First-principles data

Task: estimate the r2SCAN+U result for the (010) surface of MnSn2NbO8 (Cmmm) (ending in 2 O over MnSn2NbO4, from the bulk band edges).
Answer: IP 7.11 eV

Q: What does r²SCAN give for the (001) surface plane of barium praseodymium manganese sulfide (BaPr2MnS5) (I4/mcm) (a half-occupied layer of S termination above Pr2S, from the bulk band edges) (remark: 4f levels left out)?
A: The IP is 6.07 eV.